DFT results

r2SCAN gives interstitial C at the asymmetric 52.2° grain boundary (3 -4 0)/(2 -11 10) (Σ75) in CsCl-type NiAl (site ranked 3 of 108 from the most stable by a learned potential, 0.81 solute atoms per nm²) (remark: may depend on the cell's size) a shortest C-Ni distance of 1.88 Å and a Voronoi volume of the C solute of 8.1 Å³.